magnesium monoxide (MgO), pair made of gallium substituting for magnesium and nitrogen substituting for oxygen, q = 0, C_4v
functional: HSE06 at r2SCAN's lattice
N-Ga bond distance at the defect site: 1.914 angstrom